DFT results

With r²SCAN, we obtain for an O atom (bonded to 2 In and 2 Zn; to 2 In and 3 Zn without the defect; 3.80 Å from the defect) at interstitial H (charge -1; as H on metal; nearest metals Zn at 1.7 Å, In at 1.9 Å, Zn at 2.9 Å, Zn at 3.3 Å and Zn at 3.4 Å) in In-Zn-O in the amorphous phase (In:Zn at. ratio 1:1) (remark: not checked against measurements; a learned potential made the glass; usually not the lowest form at this charge; includes a lasting rearrangement of the glass; without the cell's charged background, about 0.2 eV higher per unit of positive charge; with the core hole its sign may differ) an initial-state O 1s binding-energy shift (relative to its element's mean in the defect-free film) of 0.16 eV and an initial-state O 1s binding-energy shift (relative to the same atom without the defect) of 0.12 eV.
With r2SCAN+rVV10, we obtain for a single Sn adatom at an A step (with a square microfacet) of Re(0001) a distance to the nearest Re atom (at the step's foot) of 2.85 Å, a Bader charge (at the step's foot) of 0.14 e and a magnitude of its Hirshfeld spin moment (at the step's foot) of 0.00 μB.
Calculations on an isolated [110] wire in vacuum, 0.84 nm in diameter, of Ta₂Si (I4/mcm, #140) (Ta₂₀Si₁₀ per period, 30 atoms in total) with PBEsol on rescaled r2SCAN geometries (remark: not checked against measurements; partly reconstructed from the ideal cut) yield an excess energy over the bulk crystal (0 K) of 1.417 eV/atom and an excess energy per nominal surface area (0 K) of 2.99 J/m².
With GGA-PBEsol, we obtain for Pd migration along the Ti-terminated Cu(111)/TiN(111) coincidence interface (coincidence-site match of 4:3 surface cells, θ = 30°, TiN strain -2.4%, -2.4%) (remark: the same calculation in r2SCAN missed its lab check; an idealized interface) an energy of the substitutional Pd above the most stable state of Pd there of 0.00 eV and an energy of the pair of substitutional Pd and a vacancy on Cu sites above the most stable state of Pd there of 1.01 eV.
With optB88-vdW//rev-vdW-DF2, we obtain for the SiF₂I₂ adsorbate on the Co/Si-terminated CoSi₂(110) facet (remark: the same calculation in rev-vdW-DF2 missed its lab check) an adsorption energy (negative if bound) of -0.90 eV and a formation energy (against HF(g), SiH4(g), HI(g) and H2(g)) of -4.79 eV.
With harmonic transition-state theory on rev-vdW-DF2, we obtain for the reaction Ni(iPr-amd)2* → Ni(iPr-amd)* + iPr-amd* on Ni/Si-terminated NiSi(111) precovered with 1.3 N(CH3)2 per nm² (1.54 nm² cell, iPr-amd: N,N'-diisopropylacetamidinate) (remark: this method missed its lab check on clean surfaces' barriers; the layer rearranges into a higher form than its reference, and a lower one may exist; the surface itself rearranges; DFT didn't follow the whole path; may be too fast, as any rise to the separated fragments isn't counted) a log10 of the forward rate constant in s⁻¹ (200 °C) of 5.7, a log10 of the forward rate constant in s⁻¹ (300 °C) of 6.8 and a log10 of the forward rate constant in s⁻¹ (400 °C) of 7.6.
Calculations on Ce-doped wurtzite ZnO with Ce on 2.08% of cation sites and charge-compensating vacancies on 2.08% of cation sites (0 GPa, Zn₄₆CeO₄₈ quasirandom supercell, single configuration) with LDA (remark: not checked against measurements) yield a static permittivity perpendicular to c (at fixed strain) of 11.16 and a static permittivity along c (at fixed strain) of 10.78.
Calculations on the etch step (*Si)(*SiH)2Si• + CF3I(g) → (*Si)(*SiH)2SiI + CF3(g) (the dangling bond taking I from CF3I) on Si(110):H (1 H per top Si) (1.25 nm² surface cell) with transition-state theory on HSE06-D3(BJ)//r2SCAN+rVV10 with a ωB97M-V cluster correction (remark: r2SCAN+rVV10 missed its lab check on barriers; a barrierless path may exist; semilocal DFT tends to lower or remove radicals' barriers; the saddle may be that of another motion) yield a log10 of the rate of crossing the barrier in s⁻¹ (from the gas at 1 Torr, per free site, 250 °C) of 3.2 and a log10 of the rate of crossing the barrier in s⁻¹ (from the gas at 1 Torr, per free site, 600 °C) of 2.6.